First-principles data

[PET-OMAD-S (machine-learned potential)] In₅N₂As₃ in R3m: bulk modulus = 70 GPa
[MACE-MPA-0 (machine-learned potential)] Ga₅As₄Sb in R3m: bulk modulus = 56 GPa
[MACE-MPA-0 (machine-learned potential)] Ga₇AsSb₆ in R3m: bulk modulus = 50 GPa
[MACE-MPA-0 (machine-learned potential)] HfZr₃O₈ in P1: bulk modulus = 191 GPa
[MACE-MPA-0 (machine-learned potential)] SnPt₃S₃Se₃Te₂ in Pm (remark: doubtful: it relaxed to a cell whose proportions differ from the given one's by over 8%): bulk modulus = 28 GPa
[PBEsol] CuIn₄ in Ccce: bulk modulus = 54 GPa
[SevenNet-l3i5 (machine-learned potential)] BaCa2As2 in Cmc21: bulk modulus = 34 GPa
[MACE-MPA-0 (machine-learned potential)] LiBaPdH₃ in P6₃/mmc: bulk modulus = 44 GPa
[MACE-MPA-0 (machine-learned potential)] RuNiSi₄ in P4/mmm (remark: doubtful: it relaxed to a cell whose proportions differ from the given one's by over 8%): bulk modulus = 168 GPa
[Stillinger-Weber (force field)] CdHg₅S₆ in P31m: bulk modulus = 67 GPa
[MACE-MPA-0 (machine-learned potential)] Ge4Te3S in Pm-3m: bulk modulus = 54 GPa
[MACE-MPA-0 (machine-learned potential)] MgCdSnGeO6 in R3: bulk modulus = 169 GPa
[rigid-ion Morse (force field)] MgGeO₃ in C2/m: bulk modulus = 124 GPa; vs measured: MgGeO3 (ilmenite, R-3): bulk modulus 195 GPa (diamond-anvil powder XRD)
[LDA] Te in C2: bulk modulus = 39 GPa; vs measured: Te (P3121): bulk modulus 23 GPa (measurement temperature between 1 and 300 K)
[PET-OMat-S (machine-learned potential)] Ni₃IrSi₄ in Pm: bulk modulus = 176 GPa
[PET-MAD-S 1.6 (machine-learned potential)] rocksalt LiBr: bulk modulus = 28 GPa; vs measured: bulk modulus 23.8 GPa (NaCl structure, 298 K, adiabatic)
[PBEsol] L12 Pd₃Au in Pm3̄m: bulk modulus = 198 GPa
[MACE-MPA-0 (machine-learned potential)] Si7Ge5N16 in P1: bulk modulus = 189 GPa
[MACE-MPA-0+D3(BJ) (machine-learned potential)] Cs₃RbAs₄O₈ in Pm: bulk modulus = 19 GPa
[PBE] LiGaS₂ in R3m: bulk modulus = 38 GPa
[SevenNet-0+D3(BJ) (machine-learned potential)] InAlO₃ in R3c: bulk modulus = 170 GPa
[PBE] GaAlSb₂ in Cm: bulk modulus = 47 GPa
[PBE] Cd4TeSe2S in P-42m: bulk modulus = 43 GPa
[MACE-MPA-0 (machine-learned potential)] CoNi2Cu2 in I4/mmm: bulk modulus = 186 GPa